Computed values

- Y2Pt2SiTe in R3m, neutral Pt-on-Te antisite defect, simulation box of 24 atoms: DFT-PBEsol mean outward shift of the defect site's first shell of neighbours 0.054 Å, largest shift of a host atom 0.166 Å
- 2H-Ag(0001), 14.1 Å thick: MEAM (force field) surface energy 0.82 J/m² [experiment: Ag (Fm-3m): mean surface energy = 1.14 J/m² (crystal-vapor)]
- CrN in I4/mmm, neutral N vacancy, simulation box of 32 atoms: DFT (LDA) mean outward shift of the defect site's first shell of neighbours -0.070 Å, largest shift of a host atom 0.084 Å
- Cu3Sn(0001) in P6_3/mmc, 8.4 Å thick: DFT-PBEsol surface energy 1.12 J/m²
- NiPtCo2Al8 in P422: EAM (force field) (remark: doubtful: it relaxed to a cell whose proportions differ from the given one's by over 8%) volume 16.0 Å³ per atom
- Pb5S4Se(0 1 0) in Immm, 8.9 Å thick: PET-OMat-S (machine-learned potential) surface energy 0.23 J/m²
- ScIn3AlN5 in R3m, neutral N vacancy (site 1 of 5), pure-element reservoirs, 30-atom supercell: SevenNet-l3i5 (machine-learned potential) formation energy 3.98 eV
- CdZnCl4 in C2/m: optB88-vdW calculated band gap 3.51 eV
- Hf2Sn2TeS3Se4 in P1: DFT-PBE volume 34.5 Å³ per atom
- HgZnSe2(11-20) in P3m1, 6.2 Å thick: DFT-r2SCAN electron affinity 4.12 eV
- Fe3Co in Cmmm, (010) surface, 6.0 Å film: DFT (LDA) net magnetic moment 2.40 μB per atom
- LiAl3, (111) film, about 12 Å thick: DFT-PBEsol lattice constant a 5.659 Å, mean distance to the nearest neighbour 2.800 Å, height between the outermost atoms 9.628 Å
- VCoSi in F-43m: DFT-PBE formation energy -0.56 eV per atom
- NbN, (10-10) film, ~10 Å thick, outermost Nb replaced by Ta: DFT-PBEsol mean distance to the nearest neighbour 2.144 Å, height between the outermost atoms 8.998 Å, distance from a replaced site to the nearest atom of the rest of the film 2.102 Å
- BP in P6_3/mmc, sheet, layer count 4: rVV10 (remark: doubtful: the gap is so narrow that the bands may be inverted) mean electron effective mass 0.05 electron masses
- NaLiNb2O6 in R3, Pb-on-Li substitution, 1 out of 4: DFT-PBEsol (remark: doubtful: it includes the strain energy of another functional's geometry) substitution energy 2.96 eV
- tetragonal LaVO4(1 0 0) in I4_1/amd, 7.5 Å thick: WC electron affinity 3.81 eV
- SnGe2Si2 in Cm: MACE-MPA-0 (machine-learned potential) volume 24.0 Å³ per atom
- orthorhombic Ni3Sb(1 0 0), 4.2 Å thick: DFT-PBEsol surface energy 1.43 J/m²
- tetragonal SiS2(1 1 0) in I-42d, 8.0 Å thick: HSE06@PBE electron affinity 4.06 eV
- Na6SnWO8 in P2, neutral Na vacancy (site 2 of 6), simulation box of 32 atoms: DFT-PBEsol mean outward shift of the defect site's first shell of neighbours 0.107 Å, largest shift of a host atom 0.155 Å
- rock-salt CaO(1 1 0) in Fm-3m, 13.7 Å thick: PBE0@PBE calculated band gap 4.35 eV [experiment: bulk CaO (Fm-3m): band gap = 6.9 eV (direct, optical)]
- LaFeSi in P4/nmm: DFT-PBEsol density of states within about 0.4 eV of the Fermi level 0.866 states/eV per atom
- Zn3PbSn2As6 in P-4m2: DFT-PBE calculated band gap 0.00 eV